Computed values

As measured, BiPO4 (P21/m) has a density of 6.323 g/cm³. Calculations on high-temperature monoclinic BiPO4 with r²SCAN yield a D_calc of 6.19 g/cm^3, an energy above the lowest-energy combination of other phases of -90 meV atom⁻¹ and a cohesive energy of 4.93 eV/atom. Calculations on monoclinic Na3InCl6 (P2_1/c) with r2SCAN+rVV10 yield a D_calc of 2.83 g/cm^3, an energy above the lowest-energy combination of other phases of -3 meV atom⁻¹ and a cohesive energy of 3.27 eV/atom. Calculations on orthorhombic RuRhP (Pnma) with GGA-PBEsol yield a D_calc of 10.00 g/cm^3 and a density of states at the Fermi energy of 0.56 per eV per atom. Calculations on rhombohedral CaTaN2 (R-3m) with GGA-PBE yield a D_calc of 8.50 g/cm^3, an energy above the lowest-energy combination of other phases of 9 meV atom⁻¹, a cohesive energy of 6.37 eV/atom and a density of states at the Fermi energy of 0.32 per eV per atom. With r2SCAN+rVV10, we obtain for tetragonal MgAu2I4 (I4_1/a) a D_calc of 6.01 g/cm^3, an energy above the lowest-energy combination of other phases of 58 meV atom⁻¹ and a cohesive energy of 2.66 eV/atom. Calculations on Ba2ScSn2 (Cmmm) with r²SCAN yield a D_calc of 5.05 g/cm^3, an energy above the lowest-energy combination of other phases of 68 meV atom⁻¹, a cohesive energy of 3.65 eV/atom and a density of states at the Fermi energy of 0.27 per eV per atom. With r²SCAN, we obtain for monoclinic La2Ru2Al (C2/c) a D_calc of 7.56 g/cm^3, a cohesive energy of 5.24 eV/atom and a density of states at the Fermi energy of 0.389 per eV per atom. Calculations on monoclinic Cu2ZrGeS4 (Cm) with r²SCAN yield a D_calc of 4.69 g/cm^3. With GGA-PBE, we obtain for tetragonal CsLaRu4As4 (P4/mmm) a D_calc of 7.27 g/cm^3, an energy above the lowest-energy combination of other phases of -8 meV atom⁻¹, a cohesive energy of 4.97 eV/atom and a density of states at the Fermi energy of 0.44 per eV per atom. With r²SCAN, we obtain for orthorhombic LaAuAl (Pnma) a D_calc of 8.67 g/cm^3, an energy above the lowest-energy combination of other phases of 23 meV atom⁻¹, a cohesive energy of 4.44 eV/atom and a density of states at the Fermi energy of 0.82 per eV per atom. Calculations on tetragonal KCaSb (P4/nmm) with r2SCAN+rVV10 yield a D_calc of 2.90 g/cm^3, an energy above the lowest-energy combination of other phases of 12 meV atom⁻¹ and a cohesive energy of 2.95 eV/atom. With r2SCAN+rVV10, we obtain for rhombohedral InAcI (R-3m) a D_calc of 6.63 g/cm^3 and a cohesive energy of 3.85 eV/atom. Calculations on tetragonal LaMgSi (P4/nmm) with r²SCAN yield a D_calc of 4.35 g/cm^3, an energy above the lowest-energy combination of other phases of 22 meV atom⁻¹, a cohesive energy of 4.02 eV/atom and a density of states at the Fermi energy of 0.29 per eV per atom. With r2SCAN+rVV10, we obtain for tetragonal TlZnGaS4 (I-4) a D_calc of 4.96 g/cm^3, an energy above the lowest-energy combination of other phases of 75 meV atom⁻¹ and a cohesive energy of 3.41 eV/atom. Calculations on monoclinic GaAlS3 (Cc) with r²SCAN yield a D_calc of 2.92 g/cm^3, an energy above the lowest-energy combination of other phases of 9 meV atom⁻¹ and a cohesive energy of 4.08 eV/atom. When HgIn2Se4 (defect chalcopyrite, I-4) is measured, the density is 6.3 g/cm³. With r²SCAN, we obtain for tetragonal HgIn2Se4 (P-42m) a D_calc of 6.02 g/cm^3, an energy above the lowest-energy combination of other phases of -24 meV atom⁻¹ and a cohesive energy of 2.79 eV/atom.